Calculated properties

an O vacancy with added S near the interface of amorphous HfO2 on amorphous In3GaZn2O8 (0.5 Å into the amorphous In3GaZn2O8 from interface 1) was studied in r²SCAN (remark: one site in one model; a metastable level in HSE06; the glass itself may hold the carrier; the same calculation in HSE06 missed its lab check), where its E<sub>t</sub> − E<sub>v</sub> (+2/+1), a-In<sub>3</sub>GaZn<sub>2</sub>O<sub>8</sub> equals 0.85 eV.
an O vacancy with added N near the interface of amorphous Al2O3 on amorphous In3GaZn2O8 (2.6 Å into the amorphous In3GaZn2O8 from interface 1) was studied in HISS (remark: one site in one model; includes a wider rearrangement of the stack; the same calculation in HSE06 missed its lab check), where its E<sub>t</sub> − E<sub>v</sub> (+3/+2), a-In<sub>3</sub>GaZn<sub>2</sub>O<sub>8</sub> equals 1.67 eV, its E<sub>t</sub> − E<sub>v</sub> (+2/0), a-In<sub>3</sub>GaZn<sub>2</sub>O<sub>8</sub> equals 2.05 eV and its E<sub>t</sub> − E<sub>v</sub> (+2/-1), a-In<sub>3</sub>GaZn<sub>2</sub>O<sub>8</sub> equals 2.01 eV.